Simulation summary

When tantala (Ta2O5) (Pmm2) (+1% uniaxial strain along [001]) is calculated with DFT-r2SCAN, the d_max from Ta to its first coordination shell is 2.362 Å and the average strain perpendicular to the loading direction is -0.361 %.
We ran DFT-PBE on Ta2Se5 (Cmmm) (at 0.5 GPa) and found that its d_max from Ta to its first coordination shell is 2.659 Å and its volume change is -0.833 %.
When LaYTa2O8 (C2) (-0.8% biaxial strain in the (100) plane) is calculated with DFT-PBEsol, the d_max from Ta to its first coordination shell is 1.958 Å and the εzz (z normal to the (100) plane) is 0.619 %.
When Ta10Ge3Si3 (Fmm2) (+2% uniaxial strain along [001]) is calculated with DFT-PBE, the d_max from Ta to its first coordination shell is 3.511 Å and the average strain perpendicular to the loading direction is -0.511 %.